Computed values

DD-PBE0 on HSE06 geometries run on bixbyite indium oxide in Ia-3, substitutional P impurity at the O site (PO), charge +2, spin 1/2, about C1 symmetry, nucleus: In with 4 O at 2.07 to 2.17 Å and 1 P at 2.36 Å, 2.36 Å from the atom with the most spin (remark: this charge is never the stable one) finished: ¹¹⁵In nuclear quadrupole coupling constant = -175 MHz, atomic spin population (Voronoi partitioning) = 0.005 electrons